Calculations on a surface O atom (bonded to 3 La, and to Zr of the adsorbate; 0.1 Å below the adsorbate-free surface's top heavy atom) beside the adsorbed product of the step O-H* + O-Zr(C5H5)(NMe2)2* → (O)2Zr(C5H5)(NMe2)* + HNMe2 (earlier: ZrCp(NMe2)3 binds at O-H and loses NMe2 as HNMe2) on La2O3(0001) (hexagonal, hydroxylated, 10.0 OH/nm²) (surface concentration Γ = 0.83 nm⁻²) with HSE06 ΔSCF on r2SCAN+rVV10 geometries (remark: its lab check passed, but had no case like this; one of several forms of this termination; the surface is metastable, as it has a lower form; the product may have lower forms; a little less sure, as it converged slowly) yield an O 1s binding energy (referenced to the vacuum level of the adsorbate-free surface, calibrated to one measured line) of 532.56 eV.
With harmonic transition-state theory on r2SCAN+rVV10//rev-vdW-DF2, we obtain for the reaction Ru(C2H5)Cp(CO)2* + O* → Ru(C2H5)Cp(CO)* + CO2* on Ru(10-15) (remark: the same calculation in rev-vdW-DF2 missed its lab check on barriers; an adsorbate's ring lies on the surface, and has nearly left its metal; a lower path, on which other bonds change too, may exist; a much lower path may exist) a log10 of the reverse rate constant in s⁻¹ at 300 °C, per site at unit coverages of -15.1.
With PBEsol on r2SCAN geometries, we obtain for one impact of a neutral 35 eV Ar atom on clean β-Si3N4 (0001) surface after reconstruction (incident along the normal, aimed at a point 0.1 Å from the highest Si atom, on a line that passes 0.10 Å from Si 0.6 Å below the top and 1.66 Å from N at the top, slab at 0 K, at the moment of the greatest force on the projectile) (remark: not checked against measurements; one trajectory, not a mean) a relative potential energy (reference: substrate at rest, projectile far from the surface) of 19.00 eV.
With PBE0-D3(BJ)/SMD//B3LYP-D4, we obtain for acidic In–N hydrolysis (cluster: InCl2(H2O)-NH2, model for: InN, etchant: aq. H3O⁺) (hydrolysis in 1 M etchant with 3 extra explicit solvent waters) (remark: this method missed its lab check; includes the metal's uptake of water; the metal may hold too few waters) a relative Gibbs energy of the post-reaction complex (25 °C, separated reactants as zero) of -5.3 kJ mol⁻¹.